First-principles data

CaAg2MgF6 [P21/c] / r2SCAN + spin-orbit coupling / valence-band spin-splitting energy 0.00 meV / VB spin-splitting coefficient α 0.00 eV Å / conduction band spin-splitting energy 0.00 meV / conduction-band spin-splitting constant α 0.00 eV Å
C17H19Co [P21] / r2SCAN + spin-orbit coupling / valence-band spin-splitting energy 3 meV / conduction band spin-splitting energy 2 meV
Ba2YScTe5 [Cmc21] / r2SCAN + spin-orbit coupling / valence-band spin-splitting energy 0.00 meV / VB spin-splitting coefficient α 0.13 eV Å / conduction band spin-splitting energy 0.00 meV
lithium hexahydroxoplatinate(IV) [P-3] / r2SCAN + spin-orbit coupling / valence-band spin-splitting energy 0.00 meV / VB spin-splitting coefficient α 0.00 eV Å / conduction band spin-splitting energy 0.00 meV / conduction-band spin-splitting constant α 0.00 eV Å
NaInSeS [I212121] / r2SCAN + spin-orbit coupling / valence-band spin-splitting energy 5 meV / VB spin-splitting coefficient α 0.12 eV Å / conduction band spin-splitting energy 0.00 meV
Rb2Ge3Br8 [C2/m] / r2SCAN + spin-orbit coupling / valence-band spin-splitting energy 0.00 meV / VB spin-splitting coefficient α 0.00 eV Å / conduction band spin-splitting energy 0.00 meV / conduction-band spin-splitting constant α 0.00 eV Å
K7BaY2B15O30 [R32] / r2SCAN + spin-orbit coupling / valence-band spin-splitting energy 0.00 meV / conduction band spin-splitting energy 0.00 meV
Tl2WCl8 [C2/m] / r2SCAN + spin-orbit coupling / valence-band spin-splitting energy 0.00 meV / VB spin-splitting coefficient α 0.00 eV Å / conduction band spin-splitting energy 0.00 meV / conduction-band spin-splitting constant α 0.00 eV Å
NaAl(SeO4)2 [C2/m] / r2SCAN + spin-orbit coupling / valence-band spin-splitting energy 0.00 meV / VB spin-splitting coefficient α 0.00 eV Å / conduction band spin-splitting energy 0.00 meV / conduction-band spin-splitting constant α 0.00 eV Å
BaAgP [P213] / r2SCAN + spin-orbit coupling / valence-band spin-splitting energy 12 meV / conduction band spin-splitting energy 38 meV / conduction-band spin-splitting constant α 0.71 eV Å
C13H12ClNO3S [P-1] / r2SCAN + spin-orbit coupling / valence-band spin-splitting energy 0.00 meV / VB spin-splitting coefficient α 0.00 eV Å / conduction band spin-splitting energy 0.00 meV / conduction-band spin-splitting constant α 0.00 eV Å
C16H20O3S [Cc] / r2SCAN + spin-orbit coupling / valence-band spin-splitting energy 0.00 meV / conduction band spin-splitting energy 0.00 meV
Cs2HfSeS2 [Cmcm] / r2SCAN + spin-orbit coupling / valence-band spin-splitting energy 0.00 meV / VB spin-splitting coefficient α 0.00 eV Å / conduction band spin-splitting energy 0.00 meV / conduction-band spin-splitting constant α 0.00 eV Å
Y3TeI7 [P3m1] / r2SCAN + spin-orbit coupling / valence-band spin-splitting energy 24 meV / VB spin-splitting coefficient α 0.31 eV Å / conduction band spin-splitting energy 0.00 meV
LiGeSbF6 [P3] / r2SCAN + spin-orbit coupling / valence-band spin-splitting energy 1 meV / conduction band spin-splitting energy 280 meV
CaIn2SnCl6 [R3] / r2SCAN + spin-orbit coupling / valence-band spin-splitting energy 0.00 meV / conduction band spin-splitting energy 16 meV / conduction-band spin-splitting constant α 0.09 eV Å